First-principles data

crystal  symmetry  case  functional  remark  result
ordered Mg0.5Zn0.5O  Pmc21  cadmium replacing zinc, ordered alloy, under the most favorable growth conditions for the defect, Δμ_Cd = 0 eV and Δμ_Zn = -0.77 eV relative to the elemental phases  r2SCAN with HSE06 band edges  the host itself is unstable; the chemical potentials are unsure; not checked against measurements  formation energy with Fermi level at valence band top (charge 0) 0.38 eV; formation energy with Fermi level in mid gap 0.38 eV
gas-phase dissociation WMe5 → WMe4 + CH3  -  -  CCSD(T)//ωB97X-D3(BJ)  not checked against measurements  bond dissociation energy at 0 K 1.80 eV
a-GaZnO (Ga:Zn = 5:1)  -  Zn atom (bonded to 4 O; 3.26 Å from the defect) at an O vacancy with one H 2.1 Å away (charge -1; as H on metal; the missing O was bonded to 3 Ga; the metals nearest to the vacant site are Ga at 1.5 Å, Ga at 1.6 Å, Ga at 2.1 Å, Ga at 3.2 Å and Zn at 3.3 Å)  DFT (r2SCAN)  such values missed their lab check; a learned potential made the glass; metals trap two of the electrons  quadrupole coupling C_Q of ⁶⁷Zn -13.6 MHz; field-gradient asymmetry η 0.24
P on Nb's site in amorphous Ni60Nb40  -  mean over sites  DFT (r2SCAN)  not checked against measurements; a learned potential made the glass; only 2 sites gave a value  substitution energy (against bulk P and bulk Nb) -0.59 eV
ring adsorbate cyclo[CH(SiI2)CHCHCHCH] on TiSi2 (C54)(131) (Si/Ti-terminated, a < b < c)  -  -  rev-vdW-DF2  some starts fell apart, so it may be short-lived  shortest bond from adsorbate I to surface Ti 2.75 Å; shortest bond from adsorbate Si to surface Ti 2.51 Å; shortest bond from adsorbate Si to surface Si 2.81 Å; shortest bond from adsorbate C to surface Si 1.99 Å; shortest bond from adsorbate C to surface Ti 2.23 Å; longest I-Si bond length within the adsorbate 2.79 Å
bixbyite Sc2O3  -  fluorine replacing oxygen, N↑ − N↓ equivalent to 1 μB at q = 0 and 0 μB at q = -1  hybrid DFT (HSE06)  such values missed their lab check  emission width at 0 K (hole capture at charge -1) 0.56 eV
gaseous GeMe2Br  -  name: bromodimethylgermanium  binary-encounter-Bethe (BEB) theory on G0W0 levels//ωB97X-D3(BJ)  not checked against measurements  electron energy at the peak of the ionization cross section 62 eV
a-SiO2-coated a-InGaZnO4 (model structure 2)  -  In atom (bonded to 1 N at 2.07 Å and 4 O at 2.12 to 2.21 Å; bonded to the added N; 1.2 Å into the amorphous InGaZnO4 from the interface) at an O vacancy with 2 N in place of 2 O beside it (charge 0; 2.6 Å into the amorphous InGaZnO4 from the interface) in a stack  HSE06 ΔSCF  atoms' shifts narrowly missed their lab check; one small model of the interface; includes a wider rearrangement of the stack; atoms move off their sites  core-level In 3d binding-energy shift (relative to the mean line inside the amorphous InGaZnO4 without the defect) -0.16 eV
the gas-phase abstraction Sn(CH3)4 + H → Sn(CH2)(CH3)3 + H2  -  -  ωB97X-D3(BJ)  -  reaction entropy at 298 K and 1 bar 50.4 J/(mol K); zero-point contribution to the reaction enthalpy -10.0 kJ/mol
amorphous Al2O3 with an amorphous ZrO2 overlayer  -  Zr atom (bonded to 6 O at 2.04 to 2.31 Å; 2.5 Å from the defect's centre; 4.1 Å into the amorphous ZrO2 from the interface) at an O vacancy (charge +2; 5.6 Å into the amorphous ZrO2 from the interface) in a stack  HSE06 ΔSCF  atoms' shifts narrowly missed their lab check; one small model of the interface; includes a wider rearrangement of the stack  core-level Zr 3d binding-energy shift (relative to the same atom without the defect) 0.19 eV
the second transition state in the aqueous cleavage of the Si-N bond of Si(NH2)2(OH)-NHSiH3 (a cluster model of silicon nitride) by acid hydrolysis with H3O⁺  -  6 further explicit waters, etchant at 1 mol/L, associative path; at this point: 2 H transfers  B3LYP-D4/C-PCM  -  Si-N distance (bond to the leaving group) 1.731 Å; magnitude of the imaginary frequency 571 cm-1
hexagonal La2O3  P-3m1  pair made of germanium replacing lanthanum and germanium replacing lanthanum, charge -1, spin 1/2, about C1 symmetry, nucleus: Ge with 3 O at 1.78 to 1.82 Å, part of the defect and with the most spin  hybrid DFT (HSE06)  this charge is never the stable one; the isotropic part lacks core polarization  principal ⁷³Ge hyperfine value (smallest in size) -490 MHz; principal ⁷³Ge hyperfine value (middle in size) -490 MHz; principal ⁷³Ge hyperfine value (largest in size) -549 MHz